Calculated properties

WPtAu (#129) by DFT (r2SCAN) -> total DOS at the Fermi energy calculated with SOC 0.46 per eV per atom
SrPtTe (P63/mmc) by r2SCAN+rVV10 -> volume-specific absorption cross-section σ_abs/V of a small sphere in H₂O (400–700 nm) 12 μm²/μm³, volume-specific absorption cross-section σ_abs/V of a small sphere in H₂O (700–1350 nm) 3.0 μm²/μm³
Sr4Pd2Pt (#166) by DFT (r2SCAN) -> mean Bader charge on strontium atoms 1.27 e, mean Bader charge on palladium atoms -1.71 e, mean Bader charge on platinum atoms -1.65 e
MgTiIr4Zn2 (#123) by DFT (r2SCAN) -> plasma energy ħω_p 5.49 eV, r.m.s. Fermi speed 6.89 ×10⁵ m/s, λ × ρ0 11.9 ×10⁻¹⁶ Ω m²